Q: What does RPBE//r2SCAN+rVV10 give for the removal of one surface atom as SiH4(g) on initially bare Si(111), with adatoms and rest atoms (2×2), after adsorbing 5.2 H per nm² (1.53 nm² cell) (remark: not checked against measurements; a rebuilt layer, which a real surface needn't reach; an upper bound)?
A: The removal energy (at the easiest site found, with any ligands taken from the surface) is 4.59 eV.

Q: What does r2SCAN+rVV10 give for the removal of one surface atom as H2O(g) on InGaZnO4 (amorphous, initially clean) + 6.9 H(ads) per nm² (A = 1.16 nm² per surface cell) (remark: not checked against measurements; a rebuilt layer, which a real surface needn't reach; an upper bound; one patch of a glass that a learned potential made)?
A: The removal energy (at the easiest site found, with any ligands taken from the surface) is 0.96 eV.

Q: What does r2SCAN+rVV10 give for the removal of one surface atom as GaCl3(g) on reconstructed clean β-Ga2O3(010) surface after adsorption of 10.2 HCl molecules per nm² (A = 1.37 nm² per surface cell) (remark: not checked against measurements; a rebuilt layer, which a real surface needn't reach; an upper bound)?
A: The removal energy (at the easiest site found, with any ligands taken from the surface) is 1.78 eV.

Task: estimate the rev-vdW-DF2//r2SCAN+rVV10 result for the removal of one surface atom as AlCl3(g) on Cl-adsorbed Al(110) (θ = 4.4 Cl/nm², initially adsorbate-free surface) (A = 0.90 nm² per surface cell) (remark: not checked against measurements; an upper bound).
Answer: removal energy (at the easiest site found, with any ligands taken from the surface) 1.42 eV

Q: What does rev-vdW-DF2//r2SCAN+rVV10 give for the removal of one surface atom as H2O(g) on HF adsorbed at 1.0 nm⁻² on hydroxylated bixbyite Y2O3(111) bearing 3.1 bridge-bonded OH per nm² (A = 1.94 nm² per surface cell) (remark: not checked against measurements; an upper bound)?
A: The removal energy (at the easiest site found, with any ligands taken from the surface) is 1.45 eV.

Task: estimate the r2SCAN+rVV10 result for the removal of one surface atom as TiCl3(g) on rearranged form of bare C54-TiSi2(001), after adsorbing 15.3 Cl per nm² (A = 1.57 nm² per surface cell) (remark: not checked against measurements; a rebuilt layer, which a real surface needn't reach; an upper bound).
Answer: removal energy (at the easiest site found, with any ligands taken from the surface) 2.20 eV

Q: What does r2SCAN+rVV10 give for the removal of one surface atom as SiF3(g) on initially bare Si0.5Ge0.5(100), with buckled dimers (p(2×2)), after adsorbing 8.2 F per nm² (A = 1.23 nm² per surface cell) (remark: not checked against measurements; a rebuilt layer, which a real surface needn't reach; an upper bound; one random arrangement of the alloy)?
A: The removal energy (at the easiest site found, with any ligands taken from the surface) is 2.99 eV.

Q: What does rev-vdW-DF2//r2SCAN+rVV10 give for the removal of one surface atom as TiO2(g) on initially bare TiN(100), after replacing 2.8 N per nm² by O (0.71 nm² cell) (remark: not checked against measurements; an upper bound)?
A: The removal energy (at the easiest site found, with any ligands taken from the surface) is 10.12 eV.

Task: estimate the HSE06//r2SCAN+rVV10 result for the removal of one surface atom as H2O(g) on hydroxylated (-111) surface of monoclinic HfO2 (2.3 μ1-OH and 2.3 bridging OH per nm²) with 1.5 HCl per nm² adsorbed (A = 1.31 nm² per surface cell) (remark: not checked against measurements; an upper bound).
Answer: removal energy (at the easiest site found, with any ligands taken from the surface) 1.11 eV

Task: estimate the r2SCAN+rVV10 result for the removal of one surface atom as CCl4(g) on 4H-SiC(0001), with one H on each top Si atom, after adsorbing 6.1 HCl per nm² (A = 0.98 nm² per surface cell) (remark: not checked against measurements; a rebuilt layer, which a real surface needn't reach; an upper bound; on the hexagonally stacked one of this polytype's two terraces).
Answer: removal energy (at the easiest site found, with any ligands taken from the surface) 7.98 eV

Q: What does r2SCAN+rVV10 give for the removal of one surface atom as Ir(g) on H-adsorbed Ir(100) (θ = 27.2 H/nm², initially adsorbate-free surface) (A = 1.18 nm² per surface cell) (remark: not checked against measurements; an upper bound)?
A: The removal energy (at the easiest site found, with any ligands taken from the surface) is 8.73 eV.

Q: What does r2SCAN+rVV10 give for the removal of one surface atom as PtH(g) on H-adsorbed Pt(111) (θ = 11.2 H/nm², initially adsorbate-free surface) (A = 0.80 nm² per surface cell) (remark: not checked against measurements; an upper bound)?
A: The removal energy (at the easiest site found, with any ligands taken from the surface) is 5.66 eV.